Simulation summary

Q: What does r2SCAN meta-GGA give for tetragonal Pt2SnSrZn in I-4m2?
A: The formation energy from the elements is -0.77 eV/atom.

Task: estimate the r2SCAN meta-GGA result for hexagonal N5Nb3Ti2 in P-6m2 (remark: doubtful).
Answer: formation energy from the elements -1.45 eV/atom